Calculated properties

According to WC, TaMoRuPt [Pmmm] has an atomic volume of 15.2 Å³ per atom.